Calculated properties

formula	space group	system	measured	theory	remark	result
KRbAu<sub>2</sub>	Fm-3m	(110)-oriented surface, 14.5 Å thick film	-	r2SCAN+rVV10	-	calculated smallest direct gap 0.871 eV
Ru5Ni	Pmn21	(100) surface, 8.1 Å film	-	r2SCAN+rVV10	-	density of states within about 0.2 eV of the Fermi level 1.436 states/eV per atom
WMoGeSi<sub>3</sub>	Amm2	(010)-oriented surface, 9.1 Å thick film	-	r2SCAN meta-GGA	-	work function 4.3 eV
HfW2CrN2	P4mm	-	-	DFT-LDA	-	lowest optical phonon at the zone centre (negative if imaginary) 106.4 cm⁻¹
InN	I4/mmm	neutral H interstitial, under -0.75% of biaxial strain in the (001) plane, 32-atom cell	-	DFT (PBE)	-	largest shift of a host atom 0.251 Å
ZnHgSTe	Pmm2	point defect As<sub>Te</sub>, 1/8 substitution	-	r2SCAN meta-GGA	-	lattice constant a 4.091 Å; lattice constant b 4.266 Å; lattice constant c 6.089 Å; mean distance from the doped site to its 4 nearest neighbours 2.484 Å; change in volume per atom -1.721 %
rock-salt TiC	Fm-3m	(110) surface, 9.1 Å film	TiC (Fm-3m): mean surface energy = 1.19 J/m² (polycrystal)	DFT (PBEsol)	-	surface energy 4.0 J/m2
CaZn<sub>2</sub>Sb<sub>2</sub>	P-3m1	(11-20)-oriented surface, 4.5 Å thick film	-	DFT (PBEsol)	doubtful: it includes the strain energy of another functional's geometry	surface energy 0.6 J/m2